Calculated properties

Compound	Symmetry	System	Functional	Result
tetragonal Bi$_2$Pt$_2$MgLu	P-4m2	-	Meep, on r2SCAN+rVV10	dense L/S contrast of the mask 94.4 %; reticle-induced offset in best focus between two pitches 7.0 nm
cubic In$_4$Nb	Im-3m	-	r²SCAN	theoretical band-gap energy 0.0 eV
orthorhombic ZnMg$_2$O$_3$	Immm	-	r²SCAN	magnetic moment 0.0 μ_B/atom
monoclinic W$_2$ZrO$_8$	C2/m	(001) surface plane	r²SCAN	ionization potential 9.4 eV
rhombohedral Zn$_4$CeSr$_4$LiP$_7$	R3m	-	r²SCAN	density 4.29 g/cc; cohesive energy (E$_{coh}$) 3.52 eV atom⁻¹
rhombohedral ordered Ga$_{0.2}$Al$_{0.8}$P	R3m	-	r2SCAN+rVV10	density 2.71 g/cc; formation energy ΔE$_{cp}$ relative to the most competing phases 5 meV atom⁻¹; cohesive energy (E$_{coh}$) 4.25 eV atom⁻¹
monoclinic TaTiYO$_6$	Cm	-	r2SCANh	heat of formation -3.5 eV atom⁻¹
monoclinic BaCoS$_2$O$_8$	C2/m	-	r2SCAN+U	shear modulus 28 GPa; Young modulus 71 GPa
orthorhombic Ge$_4$O$_7$F	Imm2	-	r²SCAN	average volume per atom 10 Å3/atom
Bi2HfO4Se	P21/c	-	r2SCAN+rVV10	density 9.80 g/cc; formation energy ΔE$_{cp}$ relative to the most competing phases 37 meV atom⁻¹; cohesive energy (E$_{coh}$) 5.34 eV atom⁻¹
monoclinic Cr$_2$F$_5$	C2/c	-	r2SCAN+U	incompressibility 48 GPa
tetragonal ZnCuSe$_2$	P-4m2	-	r²SCAN	polarization-dependent reflectance difference (633 nm) 11 points; avg. imaginary dielectric constant from band-to-band transitions (800–2500 nm) 18.0; mean absorption cross section per unit volume of a small sphere in water at wavelengths from 700 to 1350 nm 29.6 μm² per μm³; mean absorption cross section per unit volume of a small sphere in water at wavelengths from 400 to 700 nm 9.5 μm² per μm³
triclinic Re$_2$Mo$_{10}$ThPbSe$_4$S$_{12}$	P-1	temperature: 300, mass of: Pb, mass: 52.0	Boltzmann equation in r2SCAN, with Pb's mass set to 52	off-diagonal share of the phonon thermal conductivity at 300 K from r2SCAN Boltzmann transport with one atomic species assigned a different mass 11.88 %; Γ$_{4ph}$/Γ$_{total}$ of heat-carrying phonons at 300 K (r2SCAN, BTE, mass of one element changed) 13.2 %; Λ$_{50}$ at 300 K (phonon BTE, r2SCAN, mass of one element changed) 20.4 nm; r2SCAN phonon thermal conductivity in the a direction at 300 K from Boltzmann transport theory with one element's mass artificially altered 1.41 W/m-K; r2SCAN lattice thermal conductivity κ$_{lat}$ in the b direction at 300 K from the Boltzmann transport equation with one element's mass altered 1.48 W/m-K; c-axis lattice thermal conductivity at 300 K from the Boltzmann transport equation in r2SCAN with the atomic mass of one element altered 0.93 W/m-K
orthorhombic Ga$_2$NiO$_4$	Imma	-	r2SCAN+U	incompressibility 212 GPa
NaCuO2	Pnma	-	r2SCAN+U	heat of formation -1.1 eV atom⁻¹
cubic TaInO$_3$	Fd-3m	-	r2SCANh	average volume per atom 15 Å3/atom